First-principles data

compound  space group  system  functional  result
tetragonal Sc2ZrRu2Ag2  I4/mmm, no. 139  -  r2SCAN meta-GGA  shear modulus 61 GPa; Young's modulus 159 GPa
PdS2O7  Cmcm  (010) surface  r2SCAN+rVV10  surface energy 0.19 J/m²
La4CuGaAs2F2  P-6m2  -  r2SCAN meta-GGA  density 6.17 g/cm³; energy above competing phases 33 meV/atom; cohesive energy 5.06 eV/atom; states at Fermi level 0.37 per eV per atom
triclinic Bi2Hg3OF10  P1, no. 1  -  r2SCAN+rVV10  bulk modulus 73 GPa